Relaxed structures from a DFT study of a neutral Ge atom on In's site in clean InSb(110)

They can include metastable forms and reference structures, such as a clean host or a free molecule. Learned potentials proposed many of the starting structures, and made any amorphous part.

A slab (GeH12In53Sb54, net moment 1 μB), relaxed in r2SCAN+rVV10 with the first 24 atoms held:
120
Lattice="13.8336 0 0 0 13.0424 0 0 0 32.5" pbc="T T F"
H 0 1.01 6
H 4.611 1.01 6
H 9.222 1.01 6
H 2.306 3.898 6.024
H 6.917 3.898 6.024
H 11.528 3.898 6.024
H 0 7.532 6
H 4.611 7.532 6
H 9.222 7.532 6
H 2.306 10.419 6.024
H 6.917 10.419 6.024
H 11.528 10.419 6.024
In 0 0 7.429
In 4.611 0 7.429
In 9.222 0 7.429
Sb 2.306 4.891 7.429
Sb 6.917 4.891 7.429
Sb 11.528 4.891 7.429
In 0 6.521 7.429
In 4.611 6.521 7.429
In 9.222 6.521 7.429
Sb 2.306 11.412 7.429
Sb 6.917 11.412 7.429
Sb 11.528 11.412 7.429
In 2.305 3.15 9.666
In 6.917 3.15 9.666
In 11.528 3.151 9.668
In 2.305 9.673 9.668
In 6.917 9.673 9.668
In 11.528 9.673 9.668
Sb 0 1.521 9.772
Sb 4.611 1.521 9.771
Sb 9.223 1.521 9.772
Sb 0 8.043 9.771
Sb 4.611 8.044 9.769
Sb 9.223 8.043 9.771
Sb 2.306 4.769 11.993
Sb 6.917 4.769 11.993
Sb 11.528 4.767 11.998
Sb 2.305 11.29 11.998
Sb 6.918 11.29 11.998
Sb 11.528 11.29 11.998
In 0 6.396 12.053
In 4.611 6.397 12.051
In 9.223 6.396 12.053
In 0 12.919 12.057
In 4.611 12.917 12.055
In 9.223 12.919 12.057
Sb 0 1.518 14.344
Sb 4.611 1.519 14.34
Sb 9.222 1.518 14.344
In 2.305 3.149 14.311
In 6.917 3.149 14.311
In 11.528 3.148 14.318
Sb -0.001 8.035 14.341
Sb 4.611 8.038 14.336
Sb 9.223 8.035 14.341
In 2.304 9.667 14.316
In 6.918 9.667 14.316
In 11.528 9.666 14.314
Sb 2.304 4.771 16.629
Sb 6.918 4.771 16.629
Sb 11.528 4.76 16.644
In 4.611 6.402 16.63
In 9.227 6.399 16.636
In 13.829 6.399 16.636
Sb 2.304 11.289 16.635
Sb 6.918 11.289 16.635
Sb 11.528 11.287 16.633
In 4.611 12.917 16.629
In 9.224 12.918 16.635
In 13.831 12.918 16.635
Sb 4.611 1.514 18.921
Sb 9.224 1.504 18.936
Sb 13.832 1.504 18.936
In 2.299 3.137 18.939
In 6.923 3.137 18.939
Sb 4.611 8.049 18.92
Sb 9.228 8.05 18.922
Sb 13.828 8.05 18.922
In 11.528 3.141 18.971
In 2.304 9.676 18.962
In 6.919 9.676 18.962
In 11.528 9.691 18.971
In 4.611 6.353 21.169
In 9.23 6.41 21.208
In 13.826 6.41 21.208
In 0.018 12.931 21.248
In 4.611 12.921 21.212
In 9.204 12.931 21.248
Sb 2.29 4.756 21.252
Sb 6.932 4.756 21.252
Sb 11.528 4.757 21.292
Sb 2.315 11.266 21.302
Sb 6.907 11.266 21.302
Sb 11.528 11.303 21.299
Sb 4.611 1.547 23.51
Sb 0.027 1.569 23.544
Sb 9.196 1.569 23.544
Sb 4.611 7.97 23.496
Sb 9.224 8.071 23.507
Sb 13.832 8.071 23.507
In 2.341 3.235 23.651
In 6.881 3.235 23.65
In 11.528 3.178 23.672
In 2.332 9.673 23.679
In 6.89 9.673 23.679
In 11.528 9.716 23.668
In 0.038 5.935 25.32
In 9.184 5.935 25.32
In 0.009 12.434 25.307
In 4.611 12.439 25.306
In 9.213 12.434 25.307
Ge 4.61 6.316 25.562
Sb 2.507 4.732 26.065
Sb 6.715 4.734 26.064
Sb 11.528 4.569 26.152
Sb 2.314 11.062 26.157
Sb 6.909 11.061 26.157
Sb 11.528 11.083 26.159

A slab (GeH12In53Sb54, net moment 1 μB), relaxed in r2SCAN+rVV10 with the first 24 atoms held:
120
Lattice="13.8336 0 0 0 13.0424 0 0 0 32.5" pbc="T T F"
H 0 1.01 6
H 4.611 1.01 6
H 9.222 1.01 6
H 2.306 3.898 6.024
H 6.917 3.898 6.024
H 11.528 3.898 6.024
H 0 7.532 6
H 4.611 7.532 6
H 9.222 7.532 6
H 2.306 10.419 6.024
H 6.917 10.419 6.024
H 11.528 10.419 6.024
In 0 0 7.429
In 4.611 0 7.429
In 9.222 0 7.429
Sb 2.306 4.891 7.429
Sb 6.917 4.891 7.429
Sb 11.528 4.891 7.429
In 0 6.521 7.429
In 4.611 6.521 7.429
In 9.222 6.521 7.429
Sb 2.306 11.412 7.429
Sb 6.917 11.412 7.429
Sb 11.528 11.412 7.429
In 2.306 3.152 9.669
In 6.917 3.151 9.668
In 11.528 3.151 9.668
In 2.306 9.672 9.667
In 6.917 9.672 9.668
In 11.528 9.672 9.668
Sb 0 1.522 9.77
Sb 4.611 1.522 9.77
Sb 9.222 1.522 9.77
Sb 0 8.043 9.77
Sb 4.611 8.043 9.77
Sb 9.222 8.043 9.771
Sb 2.305 4.767 12.001
Sb 6.917 4.769 11.997
Sb 11.528 4.769 11.997
Sb 2.306 11.289 11.997
Sb 6.917 11.288 11.997
Sb 11.528 11.288 11.997
In 0.001 6.397 12.054
In 4.61 6.397 12.054
In 9.222 6.397 12.055
In 0 12.917 12.053
In 4.611 12.917 12.053
In 9.222 12.916 12.052
Sb -0.001 1.518 14.337
Sb 4.612 1.518 14.337
Sb 9.222 1.517 14.336
In 2.305 3.147 14.322
In 6.917 3.148 14.315
In 11.527 3.148 14.315
Sb 0 8.037 14.34
Sb 4.611 8.037 14.34
Sb 9.222 8.038 14.342
In 2.305 9.668 14.317
In 6.916 9.668 14.317
In 11.528 9.668 14.317
Sb 2.305 4.764 16.647
Sb 6.917 4.767 16.636
Sb 11.528 4.767 16.636
In 0.001 6.396 16.631
In 4.61 6.396 16.631
In 9.222 6.398 16.636
Sb 2.306 11.29 16.636
Sb 6.916 11.287 16.638
Sb 11.528 11.287 16.638
In -0.001 12.918 16.626
In 4.612 12.918 16.627
In 9.222 12.918 16.626
Sb 4.613 1.518 18.919
Sb 9.222 1.519 18.917
Sb 13.832 1.518 18.918
Sb 0.006 8.032 18.924
Sb 4.605 8.031 18.925
Sb 9.222 8.044 18.925
In 2.305 3.145 18.973
In 6.917 3.151 18.961
In 11.527 3.151 18.962
In 2.305 9.669 18.957
In 6.909 9.667 18.962
In 11.536 9.667 18.962
In 0.001 6.403 21.228
In 4.609 6.402 21.229
In 9.222 6.409 21.215
In 0.006 12.926 21.209
In 4.606 12.925 21.209
In 9.222 12.909 21.195
Sb 2.304 4.735 21.325
Sb 6.917 4.763 21.287
Sb 11.528 4.763 21.286
Sb 2.306 11.275 21.288
Sb 6.911 11.278 21.288
Sb 11.535 11.279 21.288
Sb 9.223 1.536 23.482
Sb 0.035 1.588 23.487
Sb 4.578 1.584 23.488
Ge 2.306 3.113 23.547
Sb 0.002 8.064 23.525
Sb 4.609 8.064 23.526
Sb 9.223 8.068 23.52
In 6.921 3.189 23.666
In 11.524 3.191 23.667
In 2.306 9.71 23.677
In 6.915 9.712 23.676
In 11.531 9.713 23.675
In 4.618 5.852 25.235
In 13.826 5.853 25.234
In 9.221 5.922 25.32
In 0.019 12.476 25.289
In 4.598 12.473 25.289
In 9.223 12.456 25.297
Sb 2.304 4.402 25.936
Sb 11.542 11.116 26.149
Sb 6.918 4.543 26.164
Sb 11.526 4.544 26.164
Sb 2.308 11.099 26.158
Sb 6.906 11.111 26.151

A slab (GeH12In53Sb54, net moment 1 μB), relaxed in r2SCAN+rVV10 with the first 24 atoms held:
120
Lattice="13.8336 0 0 0 13.0424 0 0 0 32.5" pbc="T T F"
H 0 1.01 6
H 4.611 1.01 6
H 9.222 1.01 6
H 2.306 3.898 6.024
H 6.917 3.898 6.024
H 11.528 3.898 6.024
H 0 7.532 6
H 4.611 7.532 6
H 9.222 7.532 6
H 2.306 10.419 6.024
H 6.917 10.419 6.024
H 11.528 10.419 6.024
In 0 0 7.429
In 4.611 0 7.429
In 9.222 0 7.429
Sb 2.306 4.891 7.429
Sb 6.917 4.891 7.429
Sb 11.528 4.891 7.429
In 0 6.521 7.429
In 4.611 6.521 7.429
In 9.222 6.521 7.429
Sb 2.306 11.412 7.429
Sb 6.917 11.412 7.429
Sb 11.528 11.412 7.429
In 2.305 3.152 9.669
In 6.917 3.152 9.669
In 11.528 3.151 9.667
In 2.306 9.672 9.667
In 6.916 9.671 9.667
In 11.528 9.672 9.668
Sb 0 1.522 9.771
Sb 4.611 1.523 9.77
Sb 9.222 1.522 9.771
Sb 0 8.043 9.77
Sb 4.611 8.041 9.772
Sb 9.222 8.043 9.77
Sb 2.305 4.769 11.999
Sb 6.917 4.769 11.999
Sb 11.528 4.767 11.996
Sb 2.306 11.289 11.995
Sb 6.917 11.289 11.995
Sb 11.528 11.29 11.997
In 4.611 6.398 12.059
In 9.224 6.397 12.055
In 13.832 6.397 12.054
In 0 12.918 12.054
In 4.611 12.917 12.053
In 9.223 12.918 12.055
Sb -0.001 1.512 14.343
Sb 4.611 1.515 14.34
Sb 9.222 1.512 14.344
In 2.304 3.142 14.313
In 6.918 3.143 14.314
In 11.528 3.144 14.314
Sb 4.611 8.04 14.346
Sb 9.225 8.042 14.339
Sb 13.831 8.042 14.339
In 2.305 9.669 14.314
In 6.917 9.67 14.314
In 11.528 9.678 14.322
Sb 2.303 4.766 16.633
Sb 6.919 4.766 16.633
Sb 11.528 4.763 16.634
In 4.611 6.389 16.632
In 9.224 6.396 16.625
In 13.831 6.396 16.625
Sb 2.309 11.281 16.639
Sb 6.913 11.281 16.639
Sb 11.528 11.3 16.644
In 0.009 12.926 16.646
In 4.611 12.915 16.63
In 9.213 12.925 16.646
Sb 0.014 1.537 18.936
Sb 4.611 1.517 18.921
Sb 9.208 1.536 18.936
Sb 0 8.035 18.917
Sb 9.222 8.035 18.917
In 11.528 3.148 18.962
In 2.326 3.173 18.973
In 6.897 3.173 18.973
Sb 4.611 8.003 18.953
In 2.31 9.658 18.961
In 6.911 9.657 18.961
In 11.528 9.669 18.958
In 0.013 6.397 21.205
Ge 4.611 6.413 21.188
In 9.208 6.396 21.205
In -0.001 12.924 21.213
In 4.611 12.928 21.213
In 9.222 12.924 21.213
Sb 2.38 4.804 21.303
Sb 6.841 4.803 21.303
Sb 11.528 4.751 21.288
Sb 2.307 11.281 21.272
Sb 6.914 11.281 21.272
Sb 11.528 11.28 21.279
Sb 4.611 7.994 23.418
Sb 0.016 1.536 23.513
Sb 4.611 1.543 23.516
Sb 9.207 1.536 23.513
Sb 9.23 8.052 23.502
Sb 13.826 8.052 23.501
In 2.313 9.672 23.623
In 6.908 9.671 23.623
In 2.318 3.207 23.684
In 6.904 3.207 23.684
In 11.528 3.161 23.666
In 11.528 9.707 23.66
In 4.61 5.918 25.296
In 9.227 5.914 25.308
In 13.828 5.913 25.307
In 0.007 12.411 25.294
In 4.611 12.414 25.286
In 9.214 12.411 25.293
Sb 2.317 11.024 26.123
Sb 6.904 11.025 26.123
Sb 11.528 4.54 26.153
Sb 2.307 4.573 26.171
Sb 6.914 4.574 26.171
Sb 11.528 11.059 26.157

A slab (GeH12In53Sb54, net moment 1 μB), relaxed in r2SCAN+rVV10 with the first 24 atoms held:
120
Lattice="13.8336 0 0 0 13.0424 0 0 0 32.5" pbc="T T F"
H 0 1.01 6
H 4.611 1.01 6
H 9.222 1.01 6
H 2.306 3.898 6.024
H 6.917 3.898 6.024
H 11.528 3.898 6.024
H 0 7.532 6
H 4.611 7.532 6
H 9.222 7.532 6
H 2.306 10.419 6.024
H 6.917 10.419 6.024
H 11.528 10.419 6.024
In 0 0 7.429
In 4.611 0 7.429
In 9.222 0 7.429
Sb 2.306 4.891 7.429
Sb 6.917 4.891 7.429
Sb 11.528 4.891 7.429
In 0 6.521 7.429
In 4.611 6.521 7.429
In 9.222 6.521 7.429
Sb 2.306 11.412 7.429
Sb 6.917 11.412 7.429
Sb 11.528 11.412 7.429
In 2.305 3.154 9.672
In 6.917 3.151 9.667
In 11.527 3.151 9.667
In 2.306 9.672 9.667
In 6.917 9.673 9.668
In 11.528 9.673 9.668
Sb 0.001 1.522 9.77
Sb 4.61 1.522 9.77
Sb 9.222 1.521 9.771
Sb 0 8.043 9.771
Sb 4.611 8.043 9.771
Sb 9.222 8.044 9.77
Sb 2.305 4.768 12.006
Sb 6.917 4.771 11.995
Sb 11.527 4.771 11.995
Sb 2.306 11.289 11.997
Sb 6.916 11.286 11.999
Sb 11.529 11.286 12
In 0.001 6.397 12.055
In 4.61 6.397 12.055
In 9.222 6.401 12.057
In 0 12.916 12.052
In 4.612 12.916 12.052
In 9.223 12.914 12.053
Sb 4.612 1.519 14.337
Sb 9.222 1.515 14.338
Sb 13.832 1.518 14.337
In 2.305 3.144 14.327
In 6.919 3.147 14.31
In 11.526 3.147 14.31
Sb 0.005 8.029 14.347
Sb 4.606 8.029 14.346
Sb 9.222 8.045 14.342
In 2.305 9.666 14.314
In 6.909 9.67 14.324
In 11.536 9.669 14.324
Sb 6.918 4.766 16.631
Sb 11.527 4.766 16.632
In 0.006 6.383 16.64
In 4.605 6.384 16.639
In 9.222 6.399 16.628
Sb 2.305 11.288 16.634
Sb 6.907 11.303 16.64
Sb 11.537 11.302 16.64
In 0.013 12.936 16.637
In 4.597 12.936 16.638
In 9.222 12.919 16.631
Sb 2.306 4.727 16.685
Sb 9.222 1.524 18.918
Sb 0.059 1.564 18.92
Sb 4.551 1.564 18.921
Ge 2.305 3.152 18.95
Sb 0 8.042 18.916
Sb 4.611 8.042 18.916
Sb 9.222 8.042 18.918
In 6.904 3.153 18.957
In 11.539 3.152 18.957
In 2.306 9.673 18.958
In 6.917 9.675 18.955
In 11.527 9.675 18.955
Sb 2.306 4.717 21.222
In 0.005 6.386 21.189
In 4.606 6.386 21.19
In 9.222 6.404 21.206
In 0.011 12.938 21.198
In 4.6 12.938 21.199
In 9.222 12.926 21.203
Sb 6.918 4.756 21.285
Sb 11.526 4.756 21.284
Sb 2.306 11.281 21.283
Sb 6.909 11.293 21.273
Sb 11.535 11.293 21.273
Sb 4.614 1.541 23.506
Sb 9.222 1.537 23.509
Sb 13.83 1.541 23.505
Sb 0.005 8.057 23.487
Sb 4.605 8.057 23.487
Sb 9.223 8.072 23.499
In 2.304 3.18 23.641
In 6.919 3.185 23.668
In 11.524 3.185 23.668
In 2.305 9.706 23.663
In 6.909 9.71 23.651
In 11.536 9.71 23.651
In 4.614 5.922 25.295
In 9.223 5.928 25.301
In 13.831 5.922 25.295
In 0 12.438 25.305
In 4.61 12.438 25.305
In 9.221 12.434 25.309
Sb 2.306 4.553 26.131
Sb 6.918 4.561 26.154
Sb 11.527 4.561 26.154
Sb 2.305 11.072 26.155
Sb 6.913 11.068 26.15
Sb 11.53 11.068 26.15

A slab (GeH12In53Sb54, net moment 1 μB), relaxed in r2SCAN+rVV10 with the first 24 atoms held:
120
Lattice="13.8336 0 0 0 13.0424 0 0 0 32.5" pbc="T T F"
H 0 1.01 6
H 4.611 1.01 6
H 9.222 1.01 6
H 2.306 3.898 6.024
H 6.917 3.898 6.024
H 11.528 3.898 6.024
H 0 7.532 6
H 4.611 7.532 6
H 9.222 7.532 6
H 2.306 10.419 6.024
H 6.917 10.419 6.024
H 11.528 10.419 6.024
In 0 0 7.429
In 4.611 0 7.429
In 9.222 0 7.429
Sb 2.306 4.891 7.429
Sb 6.917 4.891 7.429
Sb 11.528 4.891 7.429
In 0 6.521 7.429
In 4.611 6.521 7.429
In 9.222 6.521 7.429
Sb 2.306 11.412 7.429
Sb 6.917 11.412 7.429
Sb 11.528 11.412 7.429
In 2.305 3.153 9.673
In 6.918 3.151 9.666
In 11.526 3.151 9.666
In 2.305 9.668 9.664
In 6.909 9.675 9.673
In 11.535 9.675 9.673
Sb 0 1.525 9.768
Sb 4.611 1.525 9.768
Sb 9.222 1.52 9.77
Sb 0.005 8.034 9.776
Sb 4.606 8.034 9.776
Sb 9.222 8.049 9.77
Sb 2.306 4.729 12.042
Sb 6.918 4.769 11.993
Sb 11.527 4.769 11.993
Sb 2.305 11.288 11.993
Sb 6.907 11.302 12
Sb 11.537 11.302 12
In 0.007 6.383 12.062
In 4.604 6.383 12.062
In 9.222 6.401 12.05
In 0.014 12.934 12.059
In 4.596 12.934 12.059
In 9.222 12.917 12.055
Sb 9.222 1.523 14.335
Sb 0.06 1.561 14.337
Sb 4.549 1.562 14.337
Ge 2.304 3.151 14.311
In 6.903 3.151 14.312
In 11.541 3.15 14.312
Sb -0.001 8.039 14.335
Sb 4.611 8.039 14.335
Sb 9.222 8.043 14.335
In 2.305 9.668 14.311
In 6.916 9.674 14.311
In 11.528 9.674 14.311
Sb 2.305 4.723 16.578
Sb 6.918 4.767 16.632
Sb 11.526 4.767 16.632
In 0.008 6.382 16.613
In 4.603 6.382 16.613
In 9.222 6.402 16.626
Sb 2.305 11.287 16.63
Sb 6.906 11.303 16.623
Sb 11.536 11.302 16.623
In 0.013 12.934 16.621
In 4.596 12.935 16.62
In 9.221 12.921 16.623
Sb 4.613 1.522 18.918
Sb 9.222 1.518 18.917
Sb 13.831 1.522 18.918
In 2.305 3.148 18.943
Sb 0.005 8.03 18.905
Sb 4.605 8.03 18.905
Sb 9.221 8.048 18.912
In 6.907 9.673 18.943
In 11.536 9.672 18.943
In 6.919 3.152 18.958
In 11.525 3.152 18.958
In 2.305 9.668 18.956
In -0.001 6.404 21.201
In 4.61 6.404 21.201
In 9.221 6.407 21.2
In 4.611 12.922 21.205
In 9.222 12.919 21.203
In 13.832 12.923 21.204
Sb 2.305 4.761 21.271
Sb 6.916 4.762 21.281
Sb 11.527 4.762 21.281
Sb 2.305 11.28 21.278
Sb 6.914 11.277 21.276
Sb 11.529 11.277 21.276
Sb 0 1.543 23.502
Sb 4.61 1.543 23.502
Sb 9.221 1.541 23.502
Sb -0.001 8.064 23.5
Sb 4.61 8.064 23.5
Sb 9.222 8.065 23.502
In 2.305 3.19 23.656
In 6.916 3.186 23.662
In 11.527 3.186 23.662
In 2.305 9.708 23.661
In 6.916 9.709 23.661
In 11.528 9.709 23.661
In 0 5.922 25.302
In 4.61 5.922 25.303
In 9.221 5.922 25.302
In -0.001 12.443 25.303
In 4.608 12.442 25.303
In 9.221 12.443 25.305
Sb 2.305 4.555 26.151
Sb 6.916 4.555 26.153
Sb 11.527 4.556 26.152
Sb 2.304 11.075 26.153
Sb 6.915 11.077 26.153
Sb 11.527 11.077 26.153
